First-principles data

the loss of one Cl atom from adsorbed SiClI2 to the Co/Si-terminated CoSi2(110) surface, leaving SiI2* and Cl* was studied in r²SCAN+rVV10//rev-vdW-DF2 (remark: the same calculation in rev-vdW-DF2 missed its lab check), where its reaction barrier measured from the adsorbed reactant equals 0.51 eV.

Within r²SCAN ΔSCF on HSE06 geometries, an O atom (bonded to 2 Ga at 1.77 to 1.79 Å with an angle of 118°; 0.8 Å into the β-Ga2O3 from the interface) in a stack of amorphous SiO2 on β-Ga2O3(010) (remark: atoms' shifts narrowly missed their lab check; one small model of the interface) is found to have an O 1s core-level shift relative to the mean binding energy inside the β-Ga2O3 of -1.22 eV.